Simulation summary

GGA-PBEsol predicts that rhombohedral Sc₄Au₃ (space group R3̄m, #166) has an average DOS within approximately ±0.2 eV of the Fermi level of 1.095 states/eV per atom, a G_VRH of 26.56 GPa, a Hill-averaged Young's modulus of 72.74 GPa, a single-crystal elastic constant C11 of 134.2 GPa, a single-crystal elastic constant C12 of 87.33 GPa and a single-crystal elastic constant C13 of 66.56 GPa.

GGA-PBEsol predicts that Rb2TlInO4 (space group P2/m) (-2% biaxial strain in the (010) plane) has a frequency of the lowest Γ-point optical mode (negative values denote imaginary frequencies) of 77.58 1/cm, a relative permittivity ε_r (electronic contribution, averaged over directions) of 4.664 and an isotropically averaged refractive index n(λ → ∞) of 2.160.

HSE predicts that RhPSe (space group P213) (at 10 GPa) has a frequency of the lowest Γ-point optical mode (negative values denote imaginary frequencies) of 154.7 1/cm.

r2SCAN+rVV10 gives BaBi2S4 (space group R-3m) (remark: without LO-TO splitting) a maximum zone-center phonon frequency (no LO-TO splitting) of 267 1/cm.

PBE0+SOC predicts that tetragonal MgIn₂SnAs₄ (space group I4̄2m, #121) (at 1 gigapascals) has a computed energy band gap of 1.44 eV.

r²SCAN gives wurtzite CdSe (space group P6₃mc, #186) (uniaxial strain ∥ [112̄0]: +0.75%) a computed direct band gap of 1.087 eV. As measured, unstrained CdSe (P63mc) has a band gap of 1.7 eV (bulk).

HISS gives tetragonal CaIr₂SiP (space group I4mm, #107) an average DOS within approximately ±0.2 eV of the Fermi level of 0.176 states/eV per atom.

GGA-PBEsol predicts that orthorhombic Zr₃NiO (space group Cmcm, #63) (-0.75% (010) biaxial strain) (remark: without LO-TO splitting) has a maximum zone-center phonon frequency (no LO-TO splitting) of 436 1/cm.

r2SCAN+SOC gives triclinic CaTlSbBr₃Cl₃ (space group P1, #1) a volume of 34.6 Å³/atom.

r²SCAN gives rhombohedral HgZn₃Se₂Te₂ (space group R3m, #160) (uniaxial strain ∥ [11̄00]: +2%) an energy relative to the unstrained structure of 1.946 meV atom⁻¹ and a uniaxial tensile stress (negative in compression) of 1.149 GPa.

GGA-PBEsol gives Ag3Co (space group I4/mmm) (remark: not the ground state) a longitudinal acoustic velocity (polycrystalline average) of 4.194 km/s, a polycrystalline transverse sound velocity of 1.975 km/s and a Debye temperature from elastic constants of 266.7 K.

PET-OMat-S (machine-learned potential) gives monoclinic Pt₂AuCu₂ (space group C2/m, #12) a G_VRH of 43.41 GPa, a Hill-averaged Young's modulus of 120.3 GPa, a max. Γ phonon freq. (computed cell) of 184.7 1/cm, a Poisson's ratio from the Hill-averaged bulk and shear moduli of 0.386, a longitudinal acoustic velocity (polycrystalline average) of 3.801 km/s and a polycrystalline transverse sound velocity of 1.641 km/s.

SCAN+rVV10 gives Fe6Al3VSi2 (space group Cmmm) (+1.6% uniaxial strain along [001]) an average DOS within approximately ±0.4 eV of the Fermi level of 0.673 states/eV per atom.

PET-OMat-S (machine-learned potential) predicts that tetragonal Sc₄Zr₂Cr₂ON (space group I4/mmm, #139) has a volume of 17.8 Å³/atom.

r²SCAN predicts that hexagonal Ti₃Ir₂PdAl₃ (space group P6̄2m, #189) (remark: without LO-TO splitting) has a maximum zone-center phonon frequency (no LO-TO splitting) of 372 1/cm.

r²SCAN gives hexagonal Hf₂SiO (space group P6₃/mmc, #194) (+1.5% (0001) biaxial strain) a lattice parameter a of 3.074 Å, a c lattice constant of 14.38 Å, a calculated density of 11.32 g/cm³, an average nearest-neighbor distance ⟨d_NN⟩ of 2.424 Å, a shortest Si–X distance (X in the first shell) of 2.758 Å and a maximum first-shell Si–neighbour separation r_max of 3.074 Å.

r²SCAN gives orthorhombic SrZnInGa₂ (space group Imm2, #44) an average DOS within approximately ±0.2 eV of the Fermi level of 0.243 states/eV per atom, a polarization-averaged intraband plasma energy of 5.128 eV and a ⟨ρλ⟩ (orientational average) of 18.90 10⁻¹⁶ Ω m².

r²SCAN predicts that monoclinic PbLaO₂F (space group P2₁/m, #11) has a bulk elastic modulus of 44 GPa.

OFR2 gives tetragonal BeZn₃Te₄ (space group I4̄2m, #121) (-2% (001) biaxial strain) an energy relative to the unstrained structure of 6.186 meV atom⁻¹ and an avg. in-plane stress (+ = tension) of -1.680 GPa.

PET-OMat-S (machine-learned potential) predicts that Hg4Te3Se (space group P-43m) has a bulk elastic modulus of 35 GPa.

PBEsol+DMFT predicts that rhombohedral YMn₂Hg (space group R3m, #160) has a largest long-lived d-shell local moment in the paramagnetic state of 2.255 μB and a largest equal-time local magnetic moment of any d shell of 2.905 μB.

DFT-LDA predicts that hexagonal Ti₃Ir₂NiZn₃ (space group P6̄2m, #189) (remark: doubtful: the average over energy may be far from the value at the Fermi level itself, and can even change the other way) has an average DOS within approximately ±0.2 eV of the Fermi level of 0.774 states/eV per atom.

PET-OMat-S+D3(BJ) (machine-learned potential) gives rhombohedral ScAs₃Se₆ (space group R3m, #160) (same cell size and shape as ScSb₃Se₆) a frequency of the lowest Γ-point optical mode (negative values denote imaginary frequencies) of -49.21 1/cm.

HSE gives BiSbIn2O6 (space group Pmn21) a hole effective mass m_h* harmonically averaged over directions of 3.244 mₑ and a ΔH_mix relative to BiInO₃ (Pnma) and SbInO₃ (Pnma) of 7.313 meV atom⁻¹.

SevenNet-0 (machine-learned potential) gives La2Ag2Al (space group Immm) (on the lattice of Ca2Ag2Al) a frequency of the lowest Γ-point optical mode (negative values denote imaginary frequencies) of 47.57 1/cm.

r²SCAN predicts that La2Ag3Cu (space group Cm) has a volume of 23.3 Å³/atom.

GGA-PBEsol predicts that tetragonal Ta₅Rh (space group P4/mmm, #123) (+2% (001) biaxial strain) has an average DOS within approximately ±0.2 eV of the Fermi level of 0.800 states/eV per atom, an energy relative to the unstrained structure of 12.66 meV atom⁻¹ and an avg. in-plane stress (+ = tension) of 5.907 GPa.

PET-OMat-S+D3(BJ) (machine-learned potential) gives tetragonal Al₃PAs₂ (space group I4̄m2, #119) ((110) biaxial strain, ε_∥ = +1.6%, ε_⊥ = 0) an energy relative to the unstrained structure of 5.840 meV atom⁻¹ and an avg. in-plane stress (+ = tension) of 2.594 GPa.

r²SCAN gives Sn3NO4F3 (space group R3) a frequency of the lowest Γ-point optical mode (negative values denote imaginary frequencies) of 47.47 1/cm, a relative permittivity ε_r (electronic contribution, averaged over directions) of 3.425 and an isotropically averaged refractive index n(λ → ∞) of 1.851.

r2SCANh predicts that trigonal ScAl₅N₆ (space group P3m1, #156) has a computed direct band gap of 4.156 eV.

GGA-PBEsol predicts that Pd2AuAgSn (space group P3m1) has an average DOS within approximately ±0.2 eV of the Fermi level of 0.449 states/eV per atom, a G_VRH of 24.67 GPa, a Hill-averaged Young's modulus of 69.52 GPa, a single-crystal elastic constant C11 of 166.5 GPa, a single-crystal elastic constant C12 of 121.3 GPa and a single-crystal elastic constant C13 of 89.75 GPa.

DFT-LDA predicts that orthorhombic GaVO₄ (space group Cmcm, #63) has a computed direct band gap of 3.158 eV.